Calculated properties

the gas-phase protolysis IrF6 + HI → IrF5I + HF / CCSD(T)//ωB97X-D3(BJ) (remark: the same calculation in ωB97M-V missed its lab check on activation energies; strong spin-orbit coupling is left out; its basis overbinds saddles with such heavy atoms, so the barrier is probably too low) / transition-state enthalpy at 298 K (relative to the separated reactants, quartet path, step 2 of 2): 1.1 kJ/mol
gaseous BMe(NEtMe), name: (ethylmethylamido)(methyl)boron / binary-encounter-Bethe (BEB) theory on Hartree-Fock orbitals with an ωB97M-V threshold (remark: not checked against measurements) / electron-impact TICS at 50 eV: 14.3 Å² / electron-impact TICS at 70 eV: 15.1 Å² / electron-impact TICS at 100 eV: 14.7 Å² / electron-impact TICS at 200 eV: 11.6 Å² / electron-impact TICS at 500 eV: 6.79 Å² / electron-impact TICS at 1000 eV: 4.11 Å²
baddeleyite (O₂Zr), oxygen–zirconium divacancy (VO–VZr), charge -3, spin 1/2, on the O site with 3 Zr at a mean 2.09 Å, about C1 symmetry, nucleus: O with 4 Zr at 2.13 to 2.31 Å, 5.55 Å from the atom with the most spin / HSE06 / ¹⁷O isotropic hyperfine coupling constant: -4.72 MHz / ¹⁷O axial hyperfine parameter b with A∥ = a + 2b: -0.88 MHz / e²qQ/h for ¹⁷O: -0.84 MHz / asymmetry parameter η: 0.82 / N↑ − N↓ in the atom's Voronoi cell: 0.007 electrons / s contribution to the site's PAW-sphere spin magnetisation: 0.001 electrons
second transition state in the aqueous cleavage of the Si-N bond of Si(SiH3)2(NH2)-NHSiH3 (a cluster model of silicon-rich nitride) by acid hydrolysis with H3O⁺, 3 further explicit waters, etchant at 1 mol/L, associative path; at this point: 2 H transfers / ωB97M-V/SMD//B3LYP-D4 / Si–N(leaving group) Wiberg bond index: 0.70 / central Si atomic charge (IAO): 0.93 e / intrinsic atomic orbital (IAO) charge of the departing nitrogen: -1.06 e
InGaZnO₄ (amorphous, low density, 5.53 g/cm³), Zn atom (neighbours O at 1.93, 1.95 and 1.95 Å; nearest metal Ga at 2.70 Å; 2.26 Å from the defect) at an O vacancy (charge +1; the missing O was bonded to 2 Ga and 3 Zn; nearest metals Ga at 1.6 Å, Zn at 2.3 Å, Zn at 2.4 Å, Ga at 2.4 Å and Zn at 2.4 Å) / r2SCAN (remark: a learned potential made the glass; this form is never the stable one in HSE06) / atomic s spin population ρs in the PAW sphere: 0.001 electrons / p contribution to the atom's net spin in its projector augmented-wave (PAW) sphere: 0.005 electrons / l = 2 spin population in the atom's PAW augmentation sphere: 0.015 electrons
Ga(CH3)3 on the clean Pd (111) face, coverage 0.95 per nm², reacted: split into GaCH3 (on Pd) and 2 × CH3 (on Pd), 2 Ga-C bonds opened / rev-vdW-DF2 (remark: the same calculation in r2SCAN+rVV10 missed its lab check) / reactive adsorption energy relative to the gas-phase molecule (negative = exothermic): -2.62 eV
a-In–Ga–Zn–O with cation ratio In:Ga:Zn = 2:1:2, Zn atom (bonded to 4 O and 1 H; to 4 O without the defect; 1.74 Å from the defect) at interstitial H (charge -1; as H on metal; nearest metals Zn at 1.7 Å, Zn at 1.7 Å, In at 2.7 Å, In at 3.2 Å and Zn at 3.4 Å) / r2SCAN (remark: not checked against measurements; a learned potential made the glass; usually not the lowest form at this charge; without the cell's charged background, about 0.2 eV higher per unit of positive charge; with the core hole its sign may differ) / Zn 1s binding energy shift without final-state effects, relative to the Zn average in the defect-free film: -0.31 eV / initial-state Zn 1s core-level shift (CLS) from the same atom's binding energy in the pristine structure: -0.21 eV
silicon-doped ZrO₂ in the polar Pca2_1 phase, Si on 6.25% of cation sites, (111) layer under equibiaxial strain of 0%, one Zr₃₀Si₂O₆₄ special quasi-random cell, domain-wall-free switching with interchange of spacer and polar sublayers / r2SCAN+rVV10 (remark: not checked against measurements) / activation barrier for ferroelectric switching: 14.0 meV per formula unit / energy difference between the reversed and initial states at fixed dopant positions: 0.0 meV per formula unit / ½ΔP on switching, c-axis component: 40.5 μC cm⁻² / spontaneous polarization Ps perpendicular to the film plane: 23.7 μC cm⁻²
zinc-blende GeSi, N replacing Ge (NGe), ordered host, q = 0, spin moment 1 μB per defect, N relaxes away from the lattice site, n_def = 1 × 10²⁰ cm⁻³ / r2SCAN + T-matrix and Boltzmann transport (remark: this method missed its lab check; leaves out scattering by the defect's spin or reorientation; the real, disordered material conducts heat much less well) / ⟨τph-def⁻¹⟩ at 0.5 THz: 0.031 ns⁻¹ / ⟨τph-def⁻¹⟩ at 1 THz: 0.52 ns⁻¹ / ⟨τph-def⁻¹⟩ at 1.5 THz: 3.2 ns⁻¹ / ⟨τph-def⁻¹⟩ at 2 THz: 17 ns⁻¹ / ⟨τph-def⁻¹⟩ at 3 THz: 62 ns⁻¹ / ⟨τph-def⁻¹⟩ at 4 THz: 110 ns⁻¹
two-atom system of uncharged Co and Ru in free space, minimum-energy electronic state among those found / scalar-relativistic r2SCAN / energy spacing of the two most stable electronic configurations identified at an interatomic distance of 0.3 Å: 0.67 eV / energy spacing of the two most stable electronic configurations identified at an interatomic distance of 0.45 Å: 0.98 eV / energy spacing of the two most stable electronic configurations identified at an interatomic distance of 0.7 Å: 0.63 eV / energy spacing of the two most stable electronic configurations identified at an interatomic distance of 0.8 Å: 0.47 eV / energy spacing of the two most stable electronic configurations identified at an interatomic distance of 0.9 Å: 0.01 eV / energy spacing of the two most stable electronic configurations identified at an interatomic distance of 1 Å: 0.21 eV
an isolated pair of neutral N and Sc atoms, lowest electronic state found, spin-unrestricted / scalar-relativistic LDA (remark: the basis may hold a barely bound electron too tightly; unlike r2SCAN's) / twice the total spin projection (2S_z) at 0.5 Å: 2
CH4 adsorbed on Al/Ni-terminated NiAl(110) / optB88-vdW//rev-vdW-DF2 (remark: the same calculation in rev-vdW-DF2 missed its lab check on binding energies) / harmonic ΔG_ads at 200 °C, 10 Pa: 0.66 eV / harmonic ΔG_ads at 300 °C, 10 Pa: 0.81 eV / harmonic ΔG_ads at 400 °C, 10 Pa: 0.96 eV